We ran RPBE//rev-vdW-DF2 on the reaction Sc(acac)3(g) + SiH2I2(g) → ScSi(s) + 9/2 C2H2(g) + 6 CO(g) + 7 H2(g) + 2 I(g) (acac: acetylacetonate) (remark: this method missed its lab check, putting depositions too far uphill) and found that its E_elec(products) − E_elec(reactants) is 25.36 eV, its thermodynamic driving force as ΔG of reaction at 200 °C, each gas at 1 bar is 11.43 eV, its thermodynamic driving force as ΔG of reaction at 300 °C, each gas at 1 bar is 8.97 eV and its thermodynamic driving force as ΔG of reaction at 400 °C, each gas at 1 bar is 6.51 eV. We ran optB88-vdW//rev-vdW-DF2 on the reaction 2 MoOCl4(g) + B2H6(g) → Mo(s) + MoO2Cl2(g) + 2 BCl3(g) + 3 H2(g) (remark: this method missed its lab check, putting depositions too far uphill) and found that its E_elec(products) − E_elec(reactants) is -1.45 eV, its thermodynamic driving force as ΔG of reaction at 200 °C, each gas at 1 bar is -3.59 eV, its thermodynamic driving force as ΔG of reaction at 300 °C, each gas at 1 bar is -3.96 eV and its thermodynamic driving force as ΔG of reaction at 400 °C, each gas at 1 bar is -4.33 eV.